Computed values

Within r2SCAN+rVV10, the band of the bend of SiH bonded to three Si (8 modes per cell) at the reacting site before the step Si-H* + SiCl4 → Si-SiCl3* + HCl on Si(100)-(2×1), with one H on each dimer atom (1.2 nm² cell) (remark: not checked against measurements; this method's intensities are noisy on Si and Ge, and weak ones by twofold or more) is found to have an infrared intensity (per cell, field normal to the surface) of 0.7 km/mol. Within DFT (PBEsol), the band of the bend of OH bonded to Si (one mode per cell) at the reacting site after the step O-H* + GaMe3 → O-GaMe2* + CH4 on hydroxylated (101) face of α-cristobalite SiO2 with 4.9 OH nm⁻² present as single silanols (supercell cross-section 1.6 nm²) (remark: not checked against measurements; the product may have lower forms; rough, from few k-points) is found to have an infrared intensity (per cell, summed over both in-plane directions) of 37 km/mol.